Calculated properties

formula, case, functional, remark, Fermi contact term for ⁶⁹Ga [MHz], anisotropic part (A∥ − a_iso)/2 of the ⁶⁹Ga hyperfine interaction [MHz]
wurtzite gallium nitride, "cadmium atom occupying a gallium lattice site complexed with a germanium atom occupying a gallium lattice site, charge +1, spin 1/2, about C1 symmetry, nucleus: Ga with 4 N at 1.93 to 1.95 Å, 1.95 Å from the atom with the most spin, the lower in isotropic coupling's size of 2 such", PBEsol on HSE06 geometries, the isotropic part lacks core polarization, -44.0, 1.93
monoclinic gallium oxide, "iron atom occupying a gallium lattice site complexed with a magnesium atom occupying a gallium lattice site, charge 0, spin 2, on the Ga site with 6 O at a mean 2.00 Å and the Ga site with 6 O at a mean 2.00 Å, about C1 symmetry, nucleus: Ga with 6 O at 1.92 to 2.11 Å, 3.06 Å from the atom with the most spin", hybrid DFT (HSE06), the isotropic part lacks core polarization, 8.90, 0.89